AgNCO [P2_1/m, No. 11], Ge on the Ag site (GeAg), 1 out of 8 by HSE06 (remark: doubtful: it includes the strain energy of another functional's geometry) -> substitutional energy 1.31 eV
K2TeBr6 [P2_1/c, No. 14], I on the Br site (IBr) (site 2 of 3), 1 out of 24 by TM (remark: doubtful: it includes the strain energy of another functional's geometry) -> substitutional energy 0.41 eV
CuGaW2O8 [C2/c], N substituting for O (next to 1 Cu and 2 W), 1 in 32 by HSE06 (remark: doubtful: it includes the strain energy of another functional's geometry) -> substitutional energy 3.52 eV
Sc4Co3Ga [P4/mmm, No. 123], Zn on the Ga site (ZnGa), 1 out of 4 by PBEsol -> substitutional energy 0.48 eV
MgGa2Te4 [I-4, No. 82], Cd on the Mg site (CdMg), 1 out of 5 by TM (remark: doubtful: it includes the strain energy of another functional's geometry) -> substitutional energy 0.90 eV
Zr6CuTe2 [P31m, No. 157], Se on the Te site (SeTe), 1 out of 12 by PBEsol -> substitutional energy -0.50 eV
YSc2InN [P2/m], Ti substituting for Sc, 1 in 12 by optB88-vdW (remark: doubtful: it includes the strain energy of another functional's geometry) -> substitutional energy 0.86 eV
bromellite (BeO), Si on the Be site (SiBe), 1 out of 24 by LDA (remark: doubtful: it includes the strain energy of another functional's geometry) -> substitutional energy 7.11 eV
Sn4SeTe3 [P2/c], Sb substituting for Se, 1 in 4 by TM (remark: doubtful: it includes the strain energy of another functional's geometry) -> substitutional energy 0.89 eV
Ca2PdCuP2 [P-6m2, No. 187], Zr on the Ca site (ZrCa), 1 out of 18 by HSE06 (remark: doubtful) -> substitutional energy -0.33 eV
SrMgPdSi2 [I-4m2], Co substituting for Pd, 1 in 5 by r²SCAN+rVV10 -> substitutional energy 1.63 eV
chalcopyrite CdSiP2, Sb on the Cd site (SbCd), 1 out of 8 by HSE06 (remark: doubtful: it includes the strain energy of another functional's geometry) -> substitutional energy 2.86 eV
Y5Sn3 [P6_3/mcm, No. 193], La on the Y site (LaY) (15-fold site), 1 out of 20 by HSE06 (remark: doubtful: it includes the strain energy of another functional's geometry) -> substitutional energy 0.18 eV
Ti5Ge3 [P-31m, No. 162], Ga on the Ge site (GaGe), 1 out of 18 by LDA (remark: doubtful: it includes the strain energy of another functional's geometry) -> substitutional energy 0.64 eV
HfTa5C6 [P-3m1], Sc substituting for Hf, 1 in 4 by r²SCAN+SOC (remark: doubtful: it includes the strain energy of another functional's geometry) -> substitutional energy 0.03 eV
Ga2Se2Te [I4_1md, No. 109], Ag on the Ga site (AgGa), 1 out of 12 by r2SCAN -> substitutional energy 2.62 eV
MgZn7S5Se3 [Cm, No. 8], Te on the S site (TeS) (site 3 of 5), 1 out of 10 by PBEsol -> substitutional energy 1.13 eV
Hf2TiSSe5 [Cm], Br substituting for Se (site 5 of 5), 1 in 15 by r²SCAN+D3(BJ) -> substitutional energy -0.49 eV
PdPbF6 [R-3, No. 148], O on the F site (OF), 1 out of 24 by SevenNet-0 (machine-learned potential) -> substitutional energy 2.45 eV
K2MoO3S [P-1], F substituting for S, 1 in 4 by r2SCAN -> substitutional energy -1.45 eV
CaPd2Au4 [I4/mmm, No. 139], Cd on the Pd site (CdPd), 1 out of 8 by PET-OMat-S (machine-learned potential) -> substitutional energy -0.26 eV
In4Ga3AlN8 [Cmm2, No. 35], Pb on the In site (PbIn) (site 3 of 3), 1 out of 8 by PBEsol -> substitutional energy 2.09 eV
Zr6MoAg [C2/m], W substituting for Mo, 1 in 4 by r²SCAN+SOC (remark: doubtful: it includes the strain energy of another functional's geometry) -> substitutional energy 0.50 eV
Au3Sb2 [R-3m, No. 166], Pb on the Sb site (PbSb), 1 out of 14 by r2SCAN -> substitutional energy -0.15 eV